Simulation summary

Compound, Case, Theory, Remark, Result
gaseous FeBr2(CO)4, name: dibromotetracarbonyliron, binary-encounter-Bethe (BEB) theory on Hartree-Fock orbitals with an ωB97M-V threshold, not checked against measurements; Hartree-Fock's electronic state may differ from DFT's, peak value of the total electron ionisation cross-section Q_ion 21.4 Å²; energy of the electron-impact ionisation cross-section maximum 78 eV
gaseous MoOCl(OH), name: chloro(hydroxo)oxomolybdenum, binary-encounter-Bethe (BEB) theory on Hartree-Fock orbitals with an ωB97M-V threshold, not checked against measurements; Hartree-Fock's electronic state may differ from DFT's, peak value of the total electron ionisation cross-section Q_ion 10.0 Å²; energy of the electron-impact ionisation cross-section maximum 84 eV
gaseous ZrCl4(OH2), name: aquatetrachlorozirconium, binary-encounter-Bethe (BEB) theory on Hartree-Fock orbitals with an ωB97M-V threshold, not checked against measurements; Hartree-Fock's electronic state may differ from DFT's, peak value of the total electron ionisation cross-section Q_ion 17.9 Å²; energy of the electron-impact ionisation cross-section maximum 74 eV
gaseous PMe2(NHMe), name: dimethyl(methylamino)phosphine, binary-encounter-Bethe (BEB) theory on Hartree-Fock orbitals with an ωB97M-V threshold, not checked against measurements, peak value of the total electron ionisation cross-section Q_ion 14.5 Å²; energy of the electron-impact ionisation cross-section maximum 72 eV
gaseous BEt3, name: triethylborane, binary-encounter-Bethe (BEB) theory on Hartree-Fock orbitals with an ωB97M-V threshold, not checked against measurements, peak value of the total electron ionisation cross-section Q_ion 18.9 Å²; energy of the electron-impact ionisation cross-section maximum 74 eV
gaseous CF3OCF3, name: bis(trifluoromethyl) ether, binary-encounter-Bethe (BEB) theory on Hartree-Fock orbitals with an ωB97M-V threshold, -, peak value of the total electron ionisation cross-section Q_ion 9.14 Å²
gaseous Fe(CO)4(NCMe), name: (acetonitrile)tetracarbonyliron, binary-encounter-Bethe (BEB) theory on Hartree-Fock orbitals with an ωB97M-V threshold, not checked against measurements; its ionization threshold is unsure; Hartree-Fock's electronic state may differ from DFT's, peak value of the total electron ionisation cross-section Q_ion 19.5 Å²; energy of the electron-impact ionisation cross-section maximum 98 eV
gaseous SnCl2(OMe), name: dichloro(methoxo)tin, binary-encounter-Bethe (BEB) theory on Hartree-Fock orbitals with an ωB97M-V threshold, not checked against measurements, peak value of the total electron ionisation cross-section Q_ion 13.5 Å²; energy of the electron-impact ionisation cross-section maximum 73 eV
gaseous SiMe3(OiPr), name: isopropoxytrimethylsilane, binary-encounter-Bethe (BEB) theory on Hartree-Fock orbitals with an ωB97M-V threshold, not checked against measurements, peak value of the total electron ionisation cross-section Q_ion 20.8 Å²; energy of the electron-impact ionisation cross-section maximum 76 eV
gaseous WCl5(SH), name: pentachloro(sulfanyl)tungsten, binary-encounter-Bethe (BEB) theory on Hartree-Fock orbitals with an ωB97M-V threshold, not checked against measurements; Hartree-Fock's electronic state may differ from DFT's, peak value of the total electron ionisation cross-section Q_ion 22.2 Å²; energy of the electron-impact ionisation cross-section maximum 72 eV
gaseous InCl3(OMe2), name: trichloro(dimethyl ether)indium, binary-encounter-Bethe (BEB) theory on Hartree-Fock orbitals with an ωB97M-V threshold, not checked against measurements, peak value of the total electron ionisation cross-section Q_ion 19.5 Å²; energy of the electron-impact ionisation cross-section maximum 76 eV
gaseous Ir(C5Me5)(cod), "name: (1,5-cyclooctadiene)(pentamethylcyclopentadienyl)iridium", binary-encounter-Bethe (BEB) theory on Hartree-Fock orbitals with an ωB97M-V threshold, not checked against measurements; Hartree-Fock's electronic state may differ from DFT's, peak value of the total electron ionisation cross-section Q_ion 49.4 Å²; energy of the electron-impact ionisation cross-section maximum 74 eV
gaseous IrO2, name: iridium dioxide, binary-encounter-Bethe (BEB) theory on Hartree-Fock orbitals with an ωB97M-V threshold, not checked against measurements; its ionization threshold is unsure; Hartree-Fock's electronic state may differ from DFT's, peak value of the total electron ionisation cross-section Q_ion 7.00 Å²; energy of the electron-impact ionisation cross-section maximum 94 eV
gaseous AsHEt, name: ethylhydridoarsenic, binary-encounter-Bethe (BEB) theory on Hartree-Fock orbitals with an ωB97M-V threshold, not checked against measurements, peak value of the total electron ionisation cross-section Q_ion 10.1 Å²; energy of the electron-impact ionisation cross-section maximum 64 eV
gaseous BH2Me, name: methylborane, binary-encounter-Bethe (BEB) theory on Hartree-Fock orbitals with an ωB97M-V threshold, not checked against measurements, peak value of the total electron ionisation cross-section Q_ion 5.69 Å²; energy of the electron-impact ionisation cross-section maximum 71 eV
gaseous TaCl3(NMe2), name: trichloro(dimethylamido)tantalum, binary-encounter-Bethe (BEB) theory on Hartree-Fock orbitals with an ωB97M-V threshold, not checked against measurements; Hartree-Fock's electronic state may differ from DFT's, peak value of the total electron ionisation cross-section Q_ion 20.5 Å²; energy of the electron-impact ionisation cross-section maximum 74 eV
gaseous SnClBr3, name: tribromochlorotin, binary-encounter-Bethe (BEB) theory on Hartree-Fock orbitals with an ωB97M-V threshold, not checked against measurements, peak value of the total electron ionisation cross-section Q_ion 17.2 Å²; energy of the electron-impact ionisation cross-section maximum 64 eV
gaseous Co(CO)4, name: tetracarbonylcobalt, binary-encounter-Bethe (BEB) theory on Hartree-Fock orbitals with an ωB97M-V threshold, not checked against measurements; Hartree-Fock's electronic state may differ from DFT's, peak value of the total electron ionisation cross-section Q_ion 12.4 Å²; energy of the electron-impact ionisation cross-section maximum 106 eV
gaseous Si(OH)2(OEt)2, name: diethoxydihydroxysilane, binary-encounter-Bethe (BEB) theory on Hartree-Fock orbitals with an ωB97M-V threshold, not checked against measurements, peak value of the total electron ionisation cross-section Q_ion 18.8 Å²; energy of the electron-impact ionisation cross-section maximum 87 eV
gaseous SiHBr2I, name: dibromoiodosilane, binary-encounter-Bethe (BEB) theory on Hartree-Fock orbitals with an ωB97M-V threshold, not checked against measurements, peak value of the total electron ionisation cross-section Q_ion 15.8 Å²; energy of the electron-impact ionisation cross-section maximum 60 eV
gaseous MoClBr3, name: tribromochloromolybdenum, binary-encounter-Bethe (BEB) theory on Hartree-Fock orbitals with an ωB97M-V threshold, not checked against measurements; Hartree-Fock's electronic state may differ from DFT's, peak value of the total electron ionisation cross-section Q_ion 18.2 Å²; energy of the electron-impact ionisation cross-section maximum 67 eV
gaseous Zr(NMe2)(OH)2, name: (dimethylamido)dihydroxozirconium, binary-encounter-Bethe (BEB) theory on Hartree-Fock orbitals with an ωB97M-V threshold, not checked against measurements; Hartree-Fock's electronic state may differ from DFT's, peak value of the total electron ionisation cross-section Q_ion 16.1 Å²; energy of the electron-impact ionisation cross-section maximum 78 eV
gaseous WOCl3, name: trichlorooxotungsten, binary-encounter-Bethe (BEB) theory on Hartree-Fock orbitals with an ωB97M-V threshold, not checked against measurements; Hartree-Fock's electronic state may differ from DFT's, peak value of the total electron ionisation cross-section Q_ion 13.6 Å²; energy of the electron-impact ionisation cross-section maximum 78 eV
gaseous In(OMe)2, name: dimethoxoindium, binary-encounter-Bethe (BEB) theory on Hartree-Fock orbitals with an ωB97M-V threshold, not checked against measurements, peak value of the total electron ionisation cross-section Q_ion 12.6 Å²; energy of the electron-impact ionisation cross-section maximum 85 eV